Computed values

Bi₂Ba₅O₁₀ [Cc, monoclinic] | r²SCAN | max. longitudinal piezo coefficient e 0.53 C/m² | longitudinal d_max 6.0 pC/N | hydrostatic d coefficient magnitude 5.3 pC/N | longitudinal piezoelectric g constant maximised over direction 29.4 mV m/N | largest squared thickness coupling factor 1.2 % | largest squared electromechanical coupling factor for thickness-shear vibration 0.9 %
FeInB₂O₆ [R-3, rhombohedral] | r2SCAN+U | minimum B–O interatomic distance 1.38 Å | minimum Fe–O interatomic distance 2.03 Å | minimum In–O interatomic distance 2.18 Å
Ir2TiAl [I4/mmm] | r²SCAN | 1D u_rms(Ir) at 298 K 0.067 Å | 1D u_rms(Ti) at 298 K 0.067 Å | 1D u_rms(Al) at 298 K 0.073 Å
MoSmO₄F [P2₁/c, monoclinic], 300 K | r²SCAN | lattice thermal conductivity along the a axis within a single 100 nm grain 1.7 W/m·K | lattice thermal conductivity along the b axis within a single 100 nm grain 1.4 W/m·K | lattice thermal conductivity κL of an individual 100 nm crystallite along the c axis 1.9 W/m·K
AlIn₄CuSe₈ [P-42m, tetragonal] | r2SCAN+rVV10 and r2SCAN | max. longitudinal piezo coefficient e 0.29 C/m² | longitudinal d_max 5.3 pC/N | maximum shear piezoelectric coefficient d 10.0 pC/N | hydrostatic d coefficient magnitude 0.0 pC/N | longitudinal piezoelectric g constant maximised over direction 52.5 mV m/N | largest squared thickness coupling factor 1.1 %
Cr₃Zn₂O₈ [P6₃mc, hexagonal] | r2SCAN+U | mean on-site force constant Φii of Zn 151 N/m | mean on-site force constant Φii of Cr 385 N/m | mean on-site force constant Φii of O 224 N/m
CuBS2 [P21] | r²SCAN | mean LO phonon frequency ωLO 40 meV
Cr₂NiGeO₆ [R3, rhombohedral], 600 K | r2SCAN+U | phononic part of the thermal conductivity for heat flow along the crystallographic a axis 10 W/m·K | κph ∥ b 10 W/m·K | κ_lat (c axis) 10 W/m·K
HfZnBa₂S₅ [Cmc2₁, orthorhombic], 300 K | r2SCAN+rVV10 | lattice thermal conductivity along the a axis within a single 100 nm grain 2.5 W/m·K | lattice thermal conductivity along the b axis within a single 100 nm grain 0.63 W/m·K | lattice thermal conductivity κL of an individual 100 nm crystallite along the c axis 0.89 W/m·K
Rb₂PtCl₆ (rubidium hexachloroplatinate(IV)) [Fm-3m, cubic], free carriers (electrons) | HSE06 + SOC | Seebeck coefficient at 300 K and a carrier concentration of 1e+18 cm⁻³ -539 uV/K | Seebeck coefficient at 300 K and a carrier concentration of 1e+19 cm⁻³ -343 uV/K | Seebeck coefficient at 300 K and a carrier concentration of 1e+20 cm⁻³ -160 uV/K | Seebeck coefficient at 300 K and a carrier concentration of 1e+21 cm⁻³ -43 uV/K
Rh₂Ba₃O₉ [R-3c, rhombohedral] | r²SCAN | rms displacement of Ba along c at 298 K 0.105 Å | rms thermal displacement of Ba atoms normal to the c axis at 298 K 0.088 Å | rms displacement of Rh along c at 298 K 0.081 Å | rms thermal displacement of Rh atoms normal to the c axis at 298 K 0.070 Å | rms displacement of O along c at 298 K 0.103 Å | rms thermal displacement of O atoms normal to the c axis at 298 K 0.096 Å
BaGe₆N₈ [Imm2, orthorhombic] | r²SCAN | static dielectric constant 13.5